## InGaZnO4 in the amorphous phase, O atom (bonded to 2 In and 1 Ga; 3.72 Å from the defect) at an O vacancy holding one H (charge +1; as H on metal; the missing O was bonded to 1 In, 1 Ga and 2 Zn; nearest metals Ga at 1.9 Å, In at 2.3 Å, Zn at 2.6 Å, Zn at 3.1 Å and In at 3.6 Å)
LAK on r²SCAN geometries results
remark: such values missed their lab check; a learned potential made the glass; includes a lasting rearrangement of the glass
quadrupole coupling C_Q of ¹⁷O: 5.02 MHz